Simulation summary

1. tetragonal lithium manganese arsenate (LiMnAsO₄) (I-4), +1.6% [001] uniaxial strain: PBE (remark: doubtful) hole effective mass (harmonic mean over directions) 8.617 m_e
2. rhombohedral Hf₃Si₃N₈ (R3), +0.75% [0001] uniaxial strain: PBE (remark: doubtful) hole effective mass (harmonic mean over directions) 2.113 m_e